{"compound": "N-decorated O vacancy near the interface of amorphous Al₂O₃ on amorphous InGaZnO₄", "system": "2.5 Å deep in a-InGaZnO₄, measured from interface 2", "method": "TASK", "remark": "one site in one model; shallow levels aren't counted; the defect moves or rebonds away from this site; includes a wider rearrangement of the stack; a more oxidized form may be more stable", "stable charge with the Fermi level at the VBM of amorphous InGaZnO4 [e]": 5}